## polar orthorhombic (Pca21) HfO2 with Tm on 12.5% of the cation sites and compensating vacancies on 3.12% of the O sites, stress-free, one quasi-random Hf28Tm4O62 cell, uniform polarization reversal with the polar and spacer layers swapping roles
r2SCAN+rVV10 results
remark: 4f levels left out
VTS per cation: 33.72 Å³
calculated bandgap (at the transition state): 4.45 eV

## polar orthorhombic (Pca21) Hf0.5Zr0.5O2 with Sc on 12.5% of the cation sites and Mo on 6.25% of the cation sites, stress-free, one quasi-random Hf13Zr13Sc4Mo2O64 cell, uniform polarization reversal through the tetragonal structure
r2SCAN+rVV10 results
VTS per cation: 33.63 Å³
calculated bandgap (at the transition state): 2.29 eV

## rock salt AlN with In on 4.17% of the cation sites and Y on 4.17% of the cation sites, stress-free, one quasi-random Al44In2Y2N48 cell
r2SCAN+rVV10 results
V/N_cation: 17.43 Å³

## wurtzite ZnS with Cd on 50% of the cation sites, stress-free, one quasi-random Zn24Cd24S48 cell
r2SCAN+rVV10 results
V/N_cation: 44.04 Å³
c/a ratio: 1.634
average internal parameter u: 0.3754

## GaN in the NaCl (B1) structure containing 8.33% lithium and 16.7% zirconium on the metal sites, stress-free, one quasi-random Ga36Zr8Li4N48 cell
r2SCAN+rVV10 results
V/N_cation: 19.98 Å³

## layered hexagonal (held flat) GaN with Mg on 16.7% of the cation sites and Zr on 16.7% of the cation sites, clamped to the wurtzite phase's (0001) plane at 0% biaxial strain, one quasi-random Ga32Mg8Zr8N48 cell
r2SCAN+rVV10 results
V/N_cation: 22.90 Å³
c/a ratio: 1.490
average in-plane stress (positive = tensile, negative = compressive): -18.2 GPa

## O-doped wurtzite AlN with O on 6.25% of anion sites and charge-compensating vacancies on 2.08% of cation sites, (0001) film at 0% biaxial strain, Al47N45O3 cell, lowest unconstrained path found for polarization reversal in 48 formula units
r2SCAN+rVV10 results
VTS per cation: 21.00 Å³
c/a ratio at the transition state: 1.622
calculated bandgap (at the transition state): 4.07 eV

## wurtzite AlN with 12.5% Be and 12.5% Sn on the cation sublattice, stress-free, one quasi-random Al36Be6Sn6N48 cell, lowest unconstrained path found for polarization reversal in 48 formula units
r2SCAN+rVV10 results
VTS per cation: 21.56 Å³
c/a ratio at the transition state: 1.616
calculated bandgap (at the transition state): 2.43 eV

## AlN in the NaCl (B1) structure containing 12.5% calcium and 12.5% tin on the metal sites, stress-free, one quasi-random Al36Ca6Sn6N48 cell
r2SCAN+rVV10 results
V/N_cation: 19.01 Å³

## wurtzite GaN with 8.33% Mg and 8.33% Si on the cation sublattice, (0001) film at +2% biaxial strain, one quasi-random Ga40Mg4Si4N48 cell, lowest unconstrained path found for polarization reversal in 48 formula units
r2SCAN+rVV10 results
VTS per cation: 23.42 Å³
c/a ratio at the transition state: 1.601
calculated bandgap (at the transition state): 2.03 eV

## antipolar Pbca phase of Hf₀.₅Zr₀.₅O₂ with Sc and P substituted on 3.12% and 3.12% of the cation sites, respectively, stress-free, one quasi-random Hf15Zr15ScPO64 cell
r2SCAN+rVV10 results
V/N_cation: 33.40 Å³

## wurtzite AlN with In on 16.7% of the cation sites and La on 16.7% of the cation sites, stress-free, one quasi-random Al32In8La8N48 cell, uniform polarization reversal through the layered hexagonal structure
r2SCAN+rVV10 results
VTS per cation: 25.01 Å³
c/a ratio at the transition state: 1.352
calculated bandgap (at the transition state): 1.71 eV

## non-polar orthorhombic (Pbcn) HfO2 with Se on 1.56% of the anion sites, stress-free, Hf32O63Se cell
r2SCAN+rVV10 results
V/N_cation: 36.81 Å³

## polar orthorhombic (Pca21) HfO2 with Sr on 3.12% of the cation sites, compensating vacancies on 1.56% of the O sites and uncompensated vacancies on 1.56% of the O sites, stress-free, one quasi-random Hf31SrO62 cell
r2SCAN+rVV10 results
V/N_cation: 33.25 Å³
mean polar off-site displacement of the anion sublattice from fluorite: 0.284 Å

## zinc blende ZnO with Li on 16.7% of the cation sites and Al on 16.7% of the cation sites, stress-free, one quasi-random Zn32Li8Al8O48 cell
r2SCAN+rVV10 results
V/N_cation: 22.26 Å³

## polar orthorhombic (Pca21) ZrO2 with Ba on 6.25% of the cation sites and compensating vacancies on 3.12% of the O sites, (111) film at 0% biaxial strain, one quasi-random Zr30Ba2O62 cell, uniform polarization reversal with oxygen crossing the cation planes, through Pbcm
r2SCAN+rVV10 results
VTS per cation: 34.09 Å³
calculated bandgap (at the transition state): 3.86 eV

## HfO₂:(Si,Ti) in the polar Pca2₁ phase, on 3.12% and 3.12% of cation sites respectively, stress-free, one quasi-random Hf30SiTiO64 cell, lowest unconstrained path found for polarization reversal in 32 formula units
r2SCAN+rVV10 results
VTS per cation: 33.18 Å³
calculated bandgap (at the transition state): 3.75 eV

## polar orthorhombic (Pca21) HfO₂ with N on 3.12% of the anion sites and compensating vacancies on 1.56% of the O sites, (111) film at 0% biaxial strain, Hf32O61N2 cell, uniform polarization reversal through the tetragonal structure
r2SCAN+rVV10 results
VTS per cation: 33.15 Å³
calculated bandgap (at the transition state): 4.12 eV

## Lu-doped m-HfO₂ (P21/c), 6.25 cat% Lu, with 1.56% compensating O vacancies, clamped to the polar phase's (111) plane at -2% biaxial strain, in its own lowest orientation, one quasi-random Hf30Lu2O63 cell
r2SCAN+rVV10 results
remark: the monoclinic phase is strongly distorted
V/N_cation: 34.28 Å³
average in-plane stress (positive = tensile, negative = compressive): -2.9 GPa

## vacancy-compensated Mg-substituted B1-AlN (dopant cation fraction 18.8%, 6.25% of N sites empty), stress-free, one quasi-random Al39Mg9N45 cell
r2SCAN+rVV10 results
V/N_cation: 17.30 Å³

## In-doped wurtzite GaN with In on 16.7% of cation sites, (0001) film at -3% biaxial strain, one quasi-random Ga40In8N48 cell, uniform polarization reversal through the layered hexagonal structure
r2SCAN+rVV10 results
VTS per cation: 25.34 Å³
c/a ratio at the transition state: 1.892
calculated bandgap (at the transition state): 1.50 eV

## Hf₀.₅Zr₀.₅O₂:(La,Ta) in the polar Pca2₁ phase, on 6.25% and 6.25% of cation sites respectively, clamped to the polar phase's (001) plane at 0% biaxial strain, in its own lowest orientation, one quasi-random Hf14Zr14La2Ta2O64 cell
r2SCAN+rVV10 results
V/N_cation: 34.13 Å³
average in-plane stress (positive = tensile, negative = compressive): 0.1 GPa

## wurtzite AlN with 8.33% Ca and 8.33% Ti on the cation sublattice, (0001) film at +3% biaxial strain, one quasi-random Al40Ca4Ti4N48 cell, lowest unconstrained path found for polarization reversal in 48 formula units
r2SCAN+rVV10 results
VTS per cation: 22.83 Å³
c/a ratio at the transition state: 1.500
calculated bandgap (at the transition state): 1.93 eV

## vacancy-compensated Y-doped HfO₂ in the antipolar Pbca structure, 6.25% Y on cation sites, 1.56% V_O on O sites, clamped to the polar phase's (111) plane at -2% biaxial strain, in its own lowest orientation, one quasi-random Hf30Y2O63 cell
r2SCAN+rVV10 results
V/N_cation: 32.59 Å³
average in-plane stress (positive = tensile, negative = compressive): -8.1 GPa